{"formula": "monoclinic HfO2", "sg": "P21/c", "case": "Ti on Hf's site next to interstitial N, charge +3, atom: N with 3 O at 1.40 to 1.44 Å, 1 Ti at 2.29 Å and 2 Hf at 2.84 to 2.88 Å, part of the defect", "xc": "PBEsol ΔSCF on r²SCAN geometries", "remark": "such values missed their lab check", "core-level N 1s binding-energy shift (relative to N on O's site at charge -1) [eV]": 9.26}
{"formula": "bare Si(100) in the p(2×2) buckled-dimer reconstruction", "case": "N atom (in C8H21N2Si; bonded to H, C and Si, and to Si of the surface) of reacted SiH2(NHtBu)2 (split into C8H21N2Si (on Si) and H (on Si)), coverage 0.42 per nm²", "xc": "PBEsol ΔSCF on r²SCAN+rVV10 geometries", "remark": "not checked against measurements; other products may be lower", "core-level N 1s binding-energy shift (relative to N bonded to H, C and Si in gaseous SiH2(NHtBu)2) [eV]": 1.02}
{"formula": "bare Ag(111) surface", "case": "N atom (in H3N2; bonded to 2 H and N, and to Ag of the surface) of the adsorbed product of the step N2H4 → NHNH2* + H* (N2H4 dissociates at a bond to H), coverage 0.87 per nm²", "xc": "PBEsol ΔSCF on r²SCAN+rVV10 geometries", "remark": "not checked against measurements; the product may have lower forms", "core-level N 1s binding-energy shift (relative to N bonded to 2 H and N in gaseous N2H4, after adding the adsorbate-free surface's work function) [eV]": -1.51}
{"formula": "gallium(III) phosphide (GaP)", "case": "O_P-N_P associate, charge +1, atom: N with 4 Ga at 1.96 to 2.09 Å, part of the defect", "xc": "r²SCAN ΔSCF", "remark": "such values missed their lab check; one k-point can split like atoms by about 0.3 eV", "core-level N 1s binding-energy shift (relative to N on P's site at charge 0) [eV]": 0.43, "initial-state part of the N 1s shift (relative to N on P's site at charge 0) [eV]": 0.43, "final-state (screening) part of the N 1s shift (relative to N on P's site at charge 0) [eV]": 0.00}
{"formula": "SiO2 on Si3N4", "case": "N atom (bonded to 2 Si at 1.67 to 1.73 Å and 1 Al at 1.85 Å; bonded to the added Al; 2.9 Å into the amorphous Si3N4 from the interface) at a Si dangling bond (backed by three N) with Al in place of the Si (charge -3; spin moment 1 μB; 2.1 Å into the amorphous Si3N4 from the interface) in a stack", "xc": "PBEsol ΔSCF on HSE06 geometries", "remark": "atoms' shifts narrowly missed their lab check; one small model of the interface; the mean of any spin-split line", "core-level N 1s binding-energy shift (relative to the mean line inside the amorphous Si3N4 without the defect) [eV]": -2.66}
{"formula": "bare Mo(110) surface", "case": "N atom (in C2H6N; bonded to 2 C, and to 2 Mo of the surface) of reacted Ta(NMe2)5 (split into C8H24N4Ta (on Mo) and C2H6N (on Mo)), coverage 0.89 per nm²", "xc": "r²SCAN ΔSCF on r²SCAN+rVV10 geometries", "remark": "not checked against measurements; other products may be lower", "core-level N 1s binding-energy shift (relative to N bonded to 2 C and Ta in gaseous Ta(NMe2)5, a mean over 5 such atoms, after adding the adsorbate-free surface's work function) [eV]": 0.22, "initial-state part of the N 1s shift (relative to N bonded to 2 C and Ta in gaseous Ta(NMe2)5, a mean over 5 such atoms, after adding the adsorbate-free surface's work function) [eV]": 2.36, "final-state (screening) part of the N 1s shift (relative to N bonded to 2 C and Ta in gaseous Ta(NMe2)5, a mean over 5 such atoms, after adding the adsorbate-free surface's work function) [eV]": -2.14}
{"formula": "Ir(111)-(2×2) with 0.25 ML of O in fcc sites", "case": "N atom (bonded to 2 C and Ta; N-C 1.40 to 1.46 Å, N-Ta 2.07 Å; one of 3 alike) of intact adsorbed Ta(NMe2)5, coverage 0.98 per nm²", "xc": "PBEsol ΔSCF on r²SCAN+rVV10 geometries", "remark": "not checked against measurements; at best metastable, as a reacted form is lower", "core-level N 1s binding-energy shift (relative to N bonded to 2 C and Ta in gaseous Ta(NMe2)5, a mean over 3 such atoms, after adding the adsorbate-free surface's work function) [eV]": 0.55}
{"formula": "Si3N4 on the polar faces of GaN", "case": "N atom (bonded to 4 Si at 1.75 to 1.93 Å; 2.1 Å from the defect's centre; 4.2 Å into the amorphous Si3N4 from the interface at the N face (000-1) of GaN) at an N vacancy (charge +1; 4.0 Å into the amorphous Si3N4 from the interface at the N face (000-1) of GaN) in a stack", "xc": "PBEsol ΔSCF on HSE06 geometries", "remark": "atoms' shifts narrowly missed their lab check; one small model of the interface; includes this model's interface dipole", "core-level N 1s binding-energy shift (relative to the mean line inside the GaN without the defect) [eV]": 1.54, "initial-state part of the N 1s shift (relative to the mean line inside the GaN without the defect) [eV]": 0.88, "final-state (screening) part of the N 1s shift (relative to the mean line inside the GaN without the defect) [eV]": 0.66}
{"formula": "SiO₂/GaN(11̄00) stack", "case": "N atom (bonded to 1 Si at 1.78 Å and 3 Ga at 1.89 to 1.99 Å; 1.9 Å from the defect's centre; 0.9 Å into the GaN from the interface) at a Ga dangling bond (backed by three N) (charge +1; 1.0 Å into the GaN from the interface) in a stack", "xc": "r²SCAN ΔSCF on HSE06 geometries", "remark": "atoms' shifts narrowly missed their lab check; one small model of the interface", "core-level N 1s binding-energy shift (relative to the same atom without the defect) [eV]": 1.08}
{"formula": "amorphous Al2O3 with 7.2 OH per nm²", "case": "N atom (bonded to 2 C and W; accepting an H bond from O) of intact adsorbed W(NtBu)2(NMe2)2, coverage 0.45 per nm²", "xc": "PBEsol ΔSCF on r²SCAN+rVV10 geometries", "remark": "not checked against measurements; one small patch, and a learned potential made the glass; the surface is metastable, as it has a lower form; at best metastable, as a reacted form is lower", "core-level N 1s binding-energy shift (relative to N bonded to 2 C and W in gaseous W(NtBu)2(NMe2)2) [eV]": -0.52}
{"formula": "epitaxial Al₀.₂₅Ga₀.₇₅N on GaN(0001) with no misfit strain relaxation", "case": "N atom (bonded to 4 Ga at 1.86 to 2.01 Å; 3.2 Å from the defect's centre; 4.2 Å into the GaN from the interface at the Ga face (0001) of GaN) at an N vacancy (charge +3; 4.2 Å into the GaN from the interface at the Ga face (0001) of GaN) in a stack", "xc": "r²SCAN ΔSCF on HSE06 geometries", "remark": "atoms' shifts narrowly missed their lab check; one small model of the interface; the alloy is an ordered stand-in", "core-level N 1s binding-energy shift (relative to the mean line inside the GaN without the defect) [eV]": 1.24}
{"formula": "hydroxylated hexagonal La2O3(0001), with 10.0 OH per nm²", "case": "N atom (in C8H24N4Ta; bonded to 2 C and Ta; accepting an H bond from O; one of 4 alike) of the adsorbed product of the step O-H* + Ta(NMe2)5 → O-Ta(NMe2)4* + HNMe2, coverage 0.83 per nm²", "xc": "r²SCAN ΔSCF on r²SCAN+rVV10 geometries", "remark": "not checked against measurements; one of several forms of this termination; the surface is metastable, as it has a lower form; the product may have lower forms; a little less sure, as it converged slowly", "core-level N 1s binding-energy shift (relative to N bonded to 2 C and Ta in gaseous Ta(NMe2)5, a mean over 5 such atoms) [eV]": -1.63, "final-state (screening) part of the N 1s shift (relative to N bonded to 2 C and Ta in gaseous Ta(NMe2)5, a mean over 5 such atoms) [eV]": -0.82}
{"formula": "monoclinic ZrO₂(010) slab contacted on both sides by TiN(001), with a surplus of 5.5 O atoms nm⁻²", "case": "N atom (bonded to 5 Ti at 2.00 to 2.33 Å; 2.9 Å from the defect's centre; in the electrode's outer plane) at interstitial Cl (2.3 Å into the monoclinic ZrO2(010) from the electrode's outer plane) in a stack", "xc": "r²SCAN ΔSCF", "remark": "atoms' shifts narrowly missed their lab check; one small model of the interface", "core-level N 1s binding-energy shift (relative to the same atom without the defect) [eV]": -0.23}
{"formula": "C", "sg": "Fd-3m", "case": "Ge on C's site next to N on C's site, charge +1, atom: N with 3 C at 1.52 Å and 1 Ge at 1.79 Å, part of the defect", "xc": "HSE06 ΔSCF on r²SCAN geometries", "remark": "such values missed their lab check; one k-point can split like atoms by about 0.3 eV", "core-level N 1s binding-energy shift (relative to N on C's site at charge +1) [eV]": -0.97}
{"formula": "aluminium nitride (AlN)", "case": "Hᵢ-Y_Al associate, charge +1, atom: N with 1 H at 1.02 Å, 3 Al at 1.95 to 1.98 Å and 1 Y at 2.21 Å, 1.0 Å from the defect", "xc": "PBEsol ΔSCF on r²SCAN geometries", "remark": "such values missed their lab check", "core-level N 1s binding-energy shift (relative to the perfect crystal) [eV]": 1.83}
{"formula": "amorphous InGaZnO₄ surface with OH at an areal density of 6.9 nm⁻²", "case": "N atom (bonded to 2 C and Hf; N-C 1.45 Å, N-Hf 2.08 Å) of intact adsorbed Hf(NEtMe)4, coverage 0.43 per nm²", "xc": "r²SCAN ΔSCF on r²SCAN+rVV10 geometries", "remark": "not checked against measurements; one small patch, and a learned potential made the glass; the surface is metastable, as it has a lower form; at best metastable, as a reacted form is lower", "core-level N 1s binding-energy shift (relative to N bonded to 2 C and Hf in gaseous Hf(NEtMe)4) [eV]": -0.55, "initial-state part of the N 1s shift (relative to N bonded to 2 C and Hf in gaseous Hf(NEtMe)4) [eV]": 0.13, "final-state (screening) part of the N 1s shift (relative to N bonded to 2 C and Hf in gaseous Hf(NEtMe)4) [eV]": -0.68}
{"formula": "α-cristobalite SiO2(101) with 2.4 OSiMe3 and 2.4 OH per nm²", "case": "N atom (in a molecule with no bond to the surface; bonded to 2 H and C; accepting an H bond from O, donating 2 H bonds to O) of intact adsorbed (3-aminopropyl)triethoxysilane, coverage 0.61 per nm²", "xc": "r²SCAN ΔSCF on r²SCAN+rVV10 geometries", "remark": "not checked against measurements; one of several forms of this termination", "core-level N 1s binding-energy shift (relative to N bonded to 2 H and C in gaseous APTES) [eV]": -0.64, "initial-state part of the N 1s shift (relative to N bonded to 2 H and C in gaseous APTES) [eV]": 0.55, "final-state (screening) part of the N 1s shift (relative to N bonded to 2 H and C in gaseous APTES) [eV]": -1.19}
{"formula": "hydroxylated monoclinic ZrO2(001), with 7.5 bridging OH per nm²", "case": "N atom (in C8H24N4Ta; bonded to 2 C and Ta; one of 2 alike) of the adsorbed product of the step O-H* + Ta(NMe2)5 → O-Ta(NMe2)4* + HNMe2, coverage 0.93 per nm²", "xc": "HSE06 ΔSCF on r²SCAN+rVV10 geometries", "remark": "not checked against measurements; the product may have lower forms", "core-level N 1s binding-energy shift (relative to N bonded to 2 C and Ta in gaseous Ta(NMe2)5, a mean over 5 such atoms) [eV]": -0.12}
{"formula": "gallium(III) nitride (GaN)", "case": "Ge_Ga-Cd_Ga associate, charge 0, atom: N with 1 Ge at 1.83 Å, 2 Ga at 1.93 to 1.94 Å and 1 Cd at 2.22 Å, 1.8 Å from the defect", "xc": "HSE06 ΔSCF on r²SCAN geometries", "remark": "such values missed their lab check", "core-level N 1s binding-energy shift (relative to the perfect crystal) [eV]": 0.01}
{"formula": "Si₀.₅Ge₀.₅(100)-(2×1) with the dangling bond of every dimer atom saturated by one H", "case": "N atom (in C6H18AlN3; bonded to 2 C and Al; one of 2 alike) of reacted Al(NMe2)3 (inserted into a surface Ge-Si bond), coverage 0.82 per nm²", "xc": "HSE06 ΔSCF on r²SCAN+rVV10 geometries", "remark": "not checked against measurements; one random arrangement of the alloy; other products may be lower", "core-level N 1s binding-energy shift (relative to N bonded to 2 C and Al in gaseous Al(NMe2)3) [eV]": -1.38}
{"formula": "fluorinated wurtzite ZnO(101̄0) (F coverage 11.9 nm⁻²)", "case": "N atom (bonded to 2 C and Si, and to Zn of the surface) of intact adsorbed SiMe3(NMe2), coverage 0.75 per nm²", "xc": "r²SCAN ΔSCF on r²SCAN+rVV10 geometries", "remark": "not checked against measurements; the surface is metastable, as it has a lower form; a bond of the surface opens", "core-level N 1s binding-energy shift (relative to N bonded to 2 C and Si in gaseous SiMe3(NMe2)) [eV]": 2.34, "initial-state part of the N 1s shift (relative to N bonded to 2 C and Si in gaseous SiMe3(NMe2)) [eV]": 3.57, "final-state (screening) part of the N 1s shift (relative to N bonded to 2 C and Si in gaseous SiMe3(NMe2)) [eV]": -1.23}
{"formula": "beta-trisilicon tetranitride", "case": "Ti_Si-C_Si associate, charge -2, atom: N with 1 C at 1.41 Å, 1 Si at 1.69 Å and 1 Ti at 1.92 Å, 1.4 Å from the defect", "xc": "PBEsol ΔSCF on r²SCAN geometries", "remark": "such values missed their lab check; the ground state's spin is unsure", "core-level N 1s binding-energy shift (relative to the same site in the perfect crystal) [eV]": -1.40, "core-level N 1s binding-energy shift (relative to the mean over N's sites in the perfect crystal) [eV]": -1.31}
{"formula": "Al₂O₃/GaN(0001) stack", "case": "N atom (bonded to 3 Ga at 1.84 Å; 2.1 Å from the defect's centre; 6.1 Å into the GaN from the interface at the N face (000-1) of GaN) at a Ga vacancy (charge -3; 6.1 Å into the GaN from the interface at the Ga face (0001) of GaN) in a stack", "xc": "PBEsol ΔSCF on HSE06 geometries", "remark": "atoms' shifts narrowly missed their lab check; one small model of the interface; the glass has partly ordered", "core-level N 1s binding-energy shift (relative to the same atom without the defect) [eV]": -2.39, "initial-state part of the N 1s shift (relative to the same atom without the defect) [eV]": -2.45, "final-state (screening) part of the N 1s shift (relative to the same atom without the defect) [eV]": 0.06}
{"formula": "clean (110)-oriented InP surface", "case": "N atom (in C6H18N3Sn; bonded to 2 C and Sn, and to In of the surface; one of 2 alike) of reacted Sn(NMe2)4 (split into C6H18N3Sn (on In) and C2H6N (on P)), coverage 0.68 per nm²", "xc": "HSE06 ΔSCF on r²SCAN+rVV10 geometries", "remark": "not checked against measurements; other products may be lower", "core-level N 1s binding-energy shift (relative to N bonded to 2 C and Sn in gaseous Sn(NMe2)4) [eV]": -0.47}
{"formula": "Si₄O₅N₂-covered Si(001)", "case": "N atom (bonded to 2 Si at 1.61 Å with an angle of 157°; 3.7 Å from the defect's centre; 1.7 Å into the amorphous Si4O5N2 from the interface) at an N vacancy (charge -1; 1.6 Å into the amorphous Si4O5N2 from the interface) in a stack", "xc": "PBEsol ΔSCF on HSE06 geometries", "remark": "atoms' shifts narrowly missed their lab check; one small model of the interface", "core-level N 1s binding-energy shift (relative to the mean line inside the amorphous Si4O5N2 without the defect) [eV]": -3.24, "initial-state part of the N 1s shift (relative to the mean line inside the amorphous Si4O5N2 without the defect) [eV]": -2.69, "final-state (screening) part of the N 1s shift (relative to the mean line inside the amorphous Si4O5N2 without the defect) [eV]": -0.55}
{"formula": "magnesia (MgO)", "case": "N_O-Ga_Mg associate, charge 0, atom: N with 1 Ga at 1.92 Å and 5 Mg at 2.09 to 2.13 Å, part of the defect", "xc": "PBEsol ΔSCF on r²SCAN geometries", "remark": "such values missed their lab check", "core-level N 1s binding-energy shift (relative to N on O's site at charge -1) [eV]": 1.33}
{"formula": "Al₂SiO₅/GaN(0001) stack", "case": "N atom (bonded to 3 Ga at 1.93 to 1.95 Å and 1 Ge at 2.03 Å; bonded to the added Ge; 1.6 Å into the GaN from the interface at the Ga face (0001) of GaN) at a Ga dangling bond (backed by three N) with Ge in place of the Ga (charge 0; 0.6 Å into the GaN from the interface at the Ga face (0001) of GaN) in a stack", "xc": "r²SCAN ΔSCF on HSE06 geometries", "remark": "atoms' shifts narrowly missed their lab check; one small model of the interface", "core-level N 1s binding-energy shift (relative to the same atom without the defect) [eV]": 0.00}
{"formula": "2H-molybdenum(IV) sulfide", "case": "Re_Mo-N_S associate, 2H polytype, at the measured lattice, charge 0, atom: N with 1 Re at 2.02 Å and 2 Mo at 2.03 Å, part of the defect", "xc": "PBEsol ΔSCF on r²SCAN geometries", "remark": "such values missed their lab check", "core-level N 1s binding-energy shift (relative to N on S's site at charge -1) [eV]": 0.66}
{"formula": "clean 4H-SiC (112̄0)", "case": "N atom (in C4H12NSi; bonded to 2 C and Si, and to Si of the surface) of reacted SiMe3(NMe2) (split into C4H12NSi (on C and Si) and CH3 (on Si)), coverage 0.93 per nm²", "xc": "HSE06 ΔSCF on r²SCAN+rVV10 geometries", "remark": "not checked against measurements; other products may be lower", "core-level N 1s binding-energy shift (relative to N bonded to 2 C and Si in gaseous SiMe3(NMe2)) [eV]": 1.89}
{"formula": "clean (100)-oriented TiN surface", "case": "N atom (in C10H24N3W; bonded to C and W) of the adsorbed product of the step W(NtBu)2(NMe2)2 → W(NtBu)2(NMe2)* + NMe2*, coverage 0.86 per nm²", "xc": "r²SCAN ΔSCF on r²SCAN+rVV10 geometries", "remark": "not checked against measurements; the product may have lower forms", "core-level N 1s binding-energy shift (relative to N bonded to C and W in gaseous W(NtBu)2(NMe2)2, after adding the adsorbate-free surface's work function) [eV]": -1.93, "initial-state part of the N 1s shift (relative to N bonded to C and W in gaseous W(NtBu)2(NMe2)2, after adding the adsorbate-free surface's work function) [eV]": 0.05, "final-state (screening) part of the N 1s shift (relative to N bonded to C and W in gaseous W(NtBu)2(NMe2)2, after adding the adsorbate-free surface's work function) [eV]": -1.98}
{"formula": "amorphous SiO₂ capacitor with TaN(001) electrodes and 4.0 excess O atoms per nm²", "case": "N atom (bonded to 5 Ta at 2.03 to 2.17 Å; 3.2 Å from the defect's centre; 2.7 Å into the electrode from the electrode's outer plane) at interstitial O (3.3 Å into the electrode from the electrode's outer plane) in a stack", "xc": "LAK ΔSCF on r²SCAN geometries", "remark": "atoms' shifts narrowly missed their lab check; one small model of the interface; includes a wider rearrangement of the stack", "core-level N 1s binding-energy shift (relative to the same atom without the defect) [eV]": -1.43}
{"formula": "bare Cu(111)", "case": "N atom (bonded to 2 C and Si, and to Cu of the surface) of intact adsorbed SiH3(NEt2), coverage 1.14 per nm²", "xc": "RPBE ΔSCF on r²SCAN+rVV10 geometries", "remark": "not checked against measurements", "core-level N 1s binding-energy shift (relative to N bonded to 2 C and Si in gaseous SiH3(NEt2), after adding the adsorbate-free surface's work function) [eV]": -0.55}